[DFT (r2SCAN)] SrScPt2In (space group I-4m2), Mg substituting for In, 1 in 5: a-axis length = 4.360 Å, cell length c = 11.98 Å, avg. dopant–NN distance (8 neighbors) = 2.900 Å, change in average atomic volume = -0.415 %
[DFT (r2SCAN)] WAl5 (space group P6322), Ba_W defect, on 1 of 8 sublattice sites: a-axis length = 4.930 Å, cell length c = 8.997 Å, avg. dopant–NN distance (12 neighbors) = 2.996 Å, change in average atomic volume = 4.434 %
[DFT-PBEsol] In3Sn4 (space group I4/mmm): a-axis length = 3.532 Å, cell length c = 29.28 Å
[DFT (r2SCAN)] Ba2Mg2Sb3 (space group P-1): a-axis length = 4.838 Å, b-axis length = 9.453 Å, cell length c = 11.27 Å
[DFT-PBEsol] MgAg3Zn3, film with its surfaces parallel to the (0001) planes, thickness ≈ 9 Å, indices referred to the ordered cell: a-axis length = 7.528 Å, average nearest-neighbor distance = 2.713 Å, vertical height h between the lowest and highest atoms = 7.153 Å
[DFT (r2SCAN)] MnIr3 (space group I4/mmm): a-axis length = 3.815 Å, cell length c = 7.665 Å
[DFT (r2SCAN)] CrGa4 (space group R-3m), W_Cr defect, on 1 of 5 sublattice sites: a-axis length = 7.992 Å, cell length c = 4.895 Å, avg. dopant–NN distance (8 neighbors) = 2.513 Å, change in average atomic volume = 2.791 %
[DFT (r2SCAN)] InGaAl4Sb6 (space group P1), Si_Al defect (site 3 of 4), on 1 of 8 sublattice sites: a-axis length = 4.414 Å, b-axis length = 7.655 Å, cell length c = 11.63 Å, avg. dopant–NN distance (4 neighbors) = 2.665 Å, change in average atomic volume = 0.198 %